Simulation summary

crystal & space group & system & theory & remark & result \\
\hline
orthorhombic lithium nickel manganese oxide (LiNiMnO$_4$) & Imma & temperature: 300 & HSE & without scattering by spins, k-mesh untested & phonon thermal conductivity in the direction of highest conductivity at 300 K from HSE06 Boltzmann transport calculations 27.16 W/m·K; isotopically pure mean κ$_L$ at 300 K (HSE06, BTE) 25.30 W/m·K; lattice thermal conductivity along the a axis at 300 K from the Boltzmann transport equation with HSE06 26.90 W/m·K; HSE06 phonon thermal conductivity in the b direction at 300 K from Boltzmann transport theory 27.16 W/m·K; κ$_L$ along c at 300 K (HSE06, phonon BTE) 19.99 W/m·K \\
O3-NaCoO2 & R-3m & - & HSE & - & phonon thermal conductivity in the direction of highest conductivity at 300 K from HSE06 Boltzmann transport calculations 51.79 W/m·K \\
wolframite-type MnMoO4 & P2/c & temperature: 300 & HSE & without scattering by spins & phonon thermal conductivity in the direction of highest conductivity at 300 K from HSE06 Boltzmann transport calculations 4.76 W/m·K; isotopically pure mean κ$_L$ at 300 K (HSE06, BTE) 3.11 W/m·K; lattice thermal conductivity along the a axis at 300 K from the Boltzmann transport equation with HSE06 3.03 W/m·K; HSE06 phonon thermal conductivity in the b direction at 300 K from Boltzmann transport theory 1.56 W/m·K; κ$_L$ along c at 300 K (HSE06, phonon BTE) 4.71 W/m·K \\
monoclinic calcium nickel oxide (Ca$_2$Ni$_3$O$_8$) & C2/m & - & HSE & - & phonon thermal conductivity in the direction of highest conductivity at 300 K from HSE06 Boltzmann transport calculations 25.56 W/m·K \\
zircon-type ScAsO4 & I41/amd & - & HSE & - & phonon thermal conductivity in the direction of highest conductivity at 300 K from HSE06 Boltzmann transport calculations 9.93 W/m·K \\
tetragonal Ga$_2$GeTe & I-42d & - & HSE & - & phonon thermal conductivity in the direction of highest conductivity at 300 K from HSE06 Boltzmann transport calculations 9.76 W/m·K; Δκ$_L$/κ$_L$ from natural to isotopically pure composition (HSE06, 300 K) 2.77 % \\
Cd3BeS4 & I-42m & temperature: 300 & HSE & - & phonon thermal conductivity in the direction of highest conductivity at 300 K from HSE06 Boltzmann transport calculations 7.60 W/m·K; isotopically pure mean κ$_L$ at 300 K (HSE06, BTE) 7.63 W/m·K; HSE06-BTE ratio of four-phonon to total scattering for heat-conducting modes at T = 300 K 12.7 %; Λ$_{50}$ at 300 K (phonon BTE, HSE06) 167.4 nm; lattice thermal conductivity along the a axis at 300 K from the Boltzmann transport equation with HSE06 7.60 W/m·K; HSE06 phonon thermal conductivity in the b direction at 300 K from Boltzmann transport theory 7.60 W/m·K \\
gahnite (ZnAl$_2$O$_4$) & - & - & HSE & - & phonon thermal conductivity in the direction of highest conductivity at 300 K from HSE06 Boltzmann transport calculations 29.47 W/m·K \\
Al2BiP & I-42d & - & HSE & - & phonon thermal conductivity in the direction of highest conductivity at 300 K from HSE06 Boltzmann transport calculations 24.18 W/m·K \\
trigonal barium bismuth oxide (BaBi$_2$O$_6$) & P-31m & temperature: 300 & HSE & - & phonon thermal conductivity in the direction of highest conductivity at 300 K from HSE06 Boltzmann transport calculations 5.56 W/m·K; isotopically pure mean κ$_L$ at 300 K (HSE06, BTE) 4.59 W/m·K; HSE06-BTE ratio of four-phonon to total scattering for heat-conducting modes at T = 300 K 8.2 %; Λ$_{50}$ at 300 K (phonon BTE, HSE06) 25.3 nm; lattice thermal conductivity along the a axis at 300 K from the Boltzmann transport equation with HSE06 5.56 W/m·K; HSE06 phonon thermal conductivity in the b direction at 300 K from Boltzmann transport theory 5.56 W/m·K \\
ilmenite-type MgGeO3 & R-3 & - & HSE & - & phonon thermal conductivity in the direction of highest conductivity at 300 K from HSE06 Boltzmann transport calculations 17.62 W/m·K \\
monoclinic LiCrP$_2$O$_7$ & C2 & temperature: 300 & HSE & without scattering by spins & phonon thermal conductivity in the direction of highest conductivity at 300 K from HSE06 Boltzmann transport calculations 5.54 W/m·K; isotopically pure mean κ$_L$ at 300 K (HSE06, BTE) 4.23 W/m·K; lattice thermal conductivity along the a axis at 300 K from the Boltzmann transport equation with HSE06 4.52 W/m·K; HSE06 phonon thermal conductivity in the b direction at 300 K from Boltzmann transport theory 2.98 W/m·K; κ$_L$ along c at 300 K (HSE06, phonon BTE) 5.41 W/m·K \\